crystal  case  functional  remark  frozen-fragment dissociation energy for loss of neutral SiCl [eV]
Si(111), with one H on each top Si atom, then modified (added HCl: 0.9 per nm²)  recoil ejection of SiCl from the surface, kick along the outward normal to the group SiCl as a whole, which has 3 Si-Si bonds to the surface and whose Si lies 2.24 Å below the highest atom, 1.15 nm² cell at 0 K  PBEsol on r²SCAN geometries  the same calculation in r2SCAN missed its lab check on differences between elements' cohesive energies  6.13